Calculated properties

We ran DFT-PBEsol on O6RuSr2Zn (C2/m) and found that its mean density of states in a window of roughly ±0.2 eV centred on EF is 0.435 states/eV per atom, its electron spin polarization in an energy window around EF is 93.70 %, its Hill shear modulus is 27.78 GPa, its Young's modulus E in the Hill approximation is 78.40 GPa, its largest on-site spin moment is 1.060 μ_B and its Poisson's ratio (Hill) is 0.411.
We ran HISS+SOC on TaRh4Al5 (P4/mmm) and found that its mean density of states in a window of roughly ±0.2 eV centred on EF is 0.211 states/eV per atom.
We ran G0W0+BSE on Li2BF5 (I41/amd) and found that its ground-state direct-exciton binding energy is 2.108 eV, its excitation energy of the lowest-lying bright excitonic state is 10.56 eV and its n_BSE(589 nm) is 1.350.
When ordered Mg0.5Zn0.5O (P4/nmm) (under biaxial strain of -2% in the (001) plane) is calculated with DFT-r2SCAN, the lattice constant a is 2.939 Å, the unit cell dimension c is 8.639 Å, the calculated density is 5.416 g/cm3, the average nearest-neighbour interatomic distance is 2.078 Å, the distance from zinc to the closest atom in its first coordination shell is 2.078 Å and the distance from zinc to the furthest atom in its first coordination sphere is 2.205 Å.
We ran DFT-PBEsol on ordered MgSe0.5Te0.5 (R3m) (under biaxial strain of -1.2% in the (0001) plane) (remark: without LO-TO splitting) and found that its highest-frequency Γ mode without LO–TO splitting is 302 1/cm.
We ran r2SCAN+rVV10 on Cd2KMg2P3 (R-3m) and found that its cell volume per atom is 23.4 Å3/atom.
When KS2Y (P-3m1) is calculated with DFT (LDA), the E_form is -2.02 eV/atom.
When Al4CuIrNi2 (Pmm2) is calculated with DFT-HSE06 (remark: doubtful: the k-mesh, or the interpolation on it, may be too coarse), the mean density of states in a window of roughly ±0.2 eV centred on EF is 0.228 states/eV per atom.
When ScHfP2 (P4/mmm) is calculated with DFT-PBEsol, the cell volume per atom is 17.6 Å3/atom.
We ran PET-OMat-S (machine-learned potential) on CuMg3Ni2 (P-3m1) and found that its Hill shear modulus is 29.97 GPa, its Young's modulus E in the Hill approximation is 80.34 GPa, its elastic constant C11 is 152.4 GPa, its elastic constant C12 is 59.12 GPa, its elastic constant C13 is 40.29 GPa and its elastic constant C33 is 170.2 GPa.
When Li2BaSe2 (I4/mmm) is calculated with MACE-MPA-0 (machine-learned potential), the incompressibility is 40 GPa.
We ran DFT-PBEsol on ordered Sr0.5Ca0.5O (R-3m) (under biaxial strain of -3% in the (11-20) plane) (remark: without LO-TO splitting) and found that its highest-frequency Γ mode without LO–TO splitting is 469 1/cm.
We ran DFT-PBEsol on NbPd (Pmma) (in the unit cell of VPd) (remark: without LO-TO splitting) and found that its highest-frequency Γ mode without LO–TO splitting is 307 1/cm.
We ran PET-OMat-S (machine-learned potential) on Gd3Rb2S6Tl (C2/m) and found that its incompressibility is 42 GPa.
We ran DFT-PBEsol on Ag2CdSnTe4 (I-42m) and found that its elastic constant C44 is 19.19 GPa, its Poisson's ratio (Hill) is 0.363, its vL (polycrystal) is 3.213 km/s, its transverse elastic wave velocity in the polycrystal is 1.488 km/s and its Debye temperature ΘD from the average sound velocity is 155.8 K.
When CaIrRuSi2 (I-4m2) is calculated with DFT (LDA), the E_form is -0.89 eV/atom.